As measured, KGaSnSe4 (γ, cubic, Pa-3) has a band gap of 2.1 eV. With PBE0, we obtain for KGaSnSe4 (space group #23) a theoretical least direct gap of 3.54 eV.
With HSE06, we obtain for LaNi12B6 (space group #36) a net magnetic moment of 0.05 μB/atom.